Computed values

[r2SCAN meta-GGA] amorphous 3:2:1 indium-gallium-zinc oxide, In atom (neighbours O at 2.16, 2.24, 2.24, 2.24, 2.26 and 2.40 Å; H at 1.86 Å; nearest metal In at 3.06 Å; 1.86 Å from the defect) at interstitial H (charge -1; as H on metal; nearest metals In at 1.9 Å, In at 1.9 Å, Zn at 2.7 Å, In at 3.2 Å and In at 3.3 Å) (remark: such values missed their lab check, which had only other elements; a learned potential made the glass; usually not the lowest form at this charge): QCC C_Q for In-115 = -175 MHz, asymmetry parameter η of the electric field gradient tensor = 0.45
[r2SCAN meta-GGA] low-density amorphous InGaZnO₄ (5.24 g/cm³), In atom (bonded to 5 O; 2.58 Å from the defect) at interstitial H (charge -1; as a hydroxyl; nearest metals Ga at 2.5 Å, In at 2.6 Å, In at 2.8 Å, In at 2.8 Å and In at 3.1 Å) (remark: such values missed their lab check, which had only other elements; a learned potential made the glass; metals trap two of the electrons, and in HSE06 such forms are almost never as stable as charge +1): QCC C_Q for In-115 = 128 MHz, asymmetry parameter η of the electric field gradient tensor = 0.57
[LAK on r2SCAN geometries] amorphous In-Zn-O with In:Zn = 1:2, In atom (bonded to 6 O at 2.14 to 2.27 Å) (the higher in coupling of 2 such), pristine structure from quench run 2 (remark: such values missed their lab check, which had only other elements; a learned potential made the glass): QCC C_Q for In-115 = 105 MHz
[HSE06 on r2SCAN geometries] amorphous 1:1:2 indium-gallium-zinc oxide, In atom (bonded to 5 O; to 6 O without the defect; 3.92 Å from the defect) at interstitial H (charge -1; as H on metal; nearest metals Ga at 1.6 Å, Zn at 2.1 Å, Zn at 3.0 Å, In at 3.2 Å and Zn at 3.3 Å) (remark: such values missed their lab check, which had only other elements; a learned potential made the glass; usually not the lowest form at this charge; includes a lasting rearrangement of the glass): QCC C_Q for In-115 = 328 MHz
[HSE06 on r2SCAN geometries] amorphous 2:2:1 indium-gallium-zinc oxide, In atom (bonded to 6 O at 2.09 to 2.33 Å), pristine structure from quench run 3 (remark: such values missed their lab check, which had only other elements; a learned potential made the glass): QCC C_Q for In-115 = -158 MHz
[r2SCAN meta-GGA] amorphous In2O3, In atom (bonded to 6 O; 2.66 Å from the defect) at an O vacancy (charge +2; the missing O was bonded to 4 In; nearest metals In at 2.0 Å, In at 2.4 Å, In at 2.5 Å, In at 2.7 Å and In at 3.2 Å) (remark: such values missed their lab check, which had only other elements; a learned potential made the glass; includes a lasting rearrangement of the glass; the sign means little, as η is near 1): QCC C_Q for In-115 = -153 MHz, asymmetry parameter η of the electric field gradient tensor = 0.99
[HSE06 on r2SCAN geometries] amorphous In-Ga-Zn oxide (In:Ga:Zn = 5:1:3), In atom (bonded to 5 O and 1 H; to 5 O without the defect; 1.90 Å from the defect) at interstitial H (charge -1; as H on metal; nearest metals Zn at 1.7 Å, In at 1.9 Å, In at 2.9 Å, Zn at 3.1 Å and In at 3.5 Å) (remark: such values missed their lab check, which had only other elements; a learned potential made the glass; usually not the lowest form at this charge; includes a lasting rearrangement of the glass): QCC C_Q for In-115 = 218 MHz
[LAK on r2SCAN geometries] amorphous 3:1:2 indium-gallium-zinc oxide, In atom (bonded to 4 O at 2.00 to 2.10 Å), pristine structure from quench run 5 (remark: such values missed their lab check, which had only other elements; a learned potential made the glass): QCC C_Q for In-115 = 235 MHz
[HSE06 on r2SCAN geometries] amorphous 2:1:1 indium-gallium-zinc oxide, In atom (neighbours O at 2.10, 2.12, 2.28, 2.32 and 2.34 Å; H at 1.82 Å; nearest metal In at 3.15 Å; 1.81 Å from the defect) at an O vacancy holding one H (charge -1; as H on metal; the missing O was bonded to 3 In and 1 Ga; nearest metals In at 1.8 Å, In at 2.4 Å, Ga at 2.6 Å, In at 3.5 Å and In at 3.6 Å) (remark: such values missed their lab check, which had only other elements; a learned potential made the glass; it may ionize in a larger cell; metals trap two of the electrons, and in HSE06 such forms are almost never as stable as charge +1; includes a lasting rearrangement of the glass): QCC C_Q for In-115 = -294 MHz, asymmetry parameter η of the electric field gradient tensor = 0.88
[HSE06 on r2SCAN geometries] amorphous 10:1:1 indium-gallium-zinc oxide, In atom (bonded to 6 O; 3.07 Å from the defect) at interstitial H (charge -1; as a hydroxyl; nearest metals Ga at 2.4 Å, In at 2.8 Å, In at 3.0 Å, In at 3.1 Å and In at 3.1 Å) (remark: such values missed their lab check, which had only other elements; a learned potential made the glass; metals trap two of the electrons, and in HSE06 such forms are almost never as stable as charge +1; includes a lasting rearrangement of the glass): QCC C_Q for In-115 = 133 MHz
[HSE06 on r2SCAN geometries] amorphous In-Ga-O with In:Ga = 1:1, In atom (bonded to 5 O; 2.76 Å from the defect) at interstitial H (charge -1; as a hydroxyl; nearest metals Ga at 2.3 Å, In at 2.5 Å, In at 2.8 Å, In at 3.1 Å and In at 3.4 Å) (remark: such values missed their lab check, which had only other elements; a learned potential made the glass; metals trap two of the electrons, and in HSE06 such forms are almost never as stable as charge +1; includes a lasting rearrangement of the glass): QCC C_Q for In-115 = 193 MHz
[r2SCAN meta-GGA] amorphous In-Zn oxide (In:Zn = 5:1), In atom (bonded to 5 O; 2.72 Å from the defect) at interstitial H (charge -1; as a hydroxyl; nearest metals In at 2.4 Å, In at 2.7 Å, In at 2.7 Å, In at 2.7 Å and In at 2.8 Å) (remark: such values missed their lab check, which had only other elements; a learned potential made the glass; it may ionize in a larger cell; metals trap two of the electrons, and in HSE06 such forms are almost never as stable as charge +1): QCC C_Q for In-115 = 167 MHz, asymmetry parameter η of the electric field gradient tensor = 0.80
[HSE06 on r2SCAN geometries] amorphous In-Ga-Zn oxide (In:Ga:Zn = 1:2:1), In atom (bonded to 6 O; 2.99 Å from the defect) at interstitial H (charge +1; as a hydroxyl; nearest metals Ga at 2.4 Å, Zn at 2.7 Å, In at 2.7 Å, Ga at 2.8 Å and In at 3.0 Å) (remark: such values missed their lab check, which had only other elements; a learned potential made the glass): QCC C_Q for In-115 = 142 MHz
[LAK on r2SCAN geometries] amorphous In-Ga oxide (In:Ga = 3:1), In atom (neighbours O at 2.17, 2.19, 2.22, 2.23, 2.23, 2.41 and 2.44 Å; nearest metal In at 3.26 Å; 2.81 Å from the defect) at interstitial H (charge +1; as a hydroxyl; nearest metals In at 2.7 Å, In at 2.8 Å, In at 2.8 Å, Ga at 3.0 Å and In at 3.2 Å) (remark: such values missed their lab check, which had only other elements; a learned potential made the glass; includes a lasting rearrangement of the glass; the sign means little, as η is near 1): QCC C_Q for In-115 = -112 MHz, asymmetry parameter η of the electric field gradient tensor = 0.91
[r2SCAN meta-GGA] amorphous 3:1:1 indium-gallium-zinc oxide, In atom (bonded to 5 O; 3.49 Å from the defect) at an O vacancy holding one H (charge -1; as H on metal; the missing O was bonded to 2 In and 2 Zn; nearest metals Ga at 1.6 Å, In at 1.6 Å, Zn at 2.1 Å, Ga at 3.2 Å and Zn at 3.4 Å) (remark: such values missed their lab check, which had only other elements; a learned potential made the glass; it may ionize in a larger cell; metals trap two of the electrons, and in HSE06 such forms are almost never as stable as charge +1): QCC C_Q for In-115 = 185 MHz, asymmetry parameter η of the electric field gradient tensor = 0.22
[LAK on r2SCAN geometries] amorphous 1:3:2 indium-gallium-zinc oxide, In atom (bonded to 6 O at 2.04 to 2.48 Å), pristine structure from quench run 1 (remark: such values missed their lab check, which had only other elements; a learned potential made the glass): QCC C_Q for In-115 = 334 MHz
[HSE06 on r2SCAN geometries] amorphous 4:2:3 indium-gallium-zinc oxide, In atom (bonded to 6 O at 2.11 to 2.37 Å), pristine structure from quench run 3 (remark: such values missed their lab check, which had only other elements; a learned potential made the glass): QCC C_Q for In-115 = -172 MHz